{"compound": "Na₂TaBiO₆", "space_group": "R3, #146", "system": "+0.8% (10-10) biaxial strain", "method": "r2SCAN", "lowest optical phonon at the zone centre (negative if imaginary) [cm⁻¹]": 71.24, "mean electronic relative permittivity": 5.168, "long-wavelength refractive index (mean over directions)": 2.273}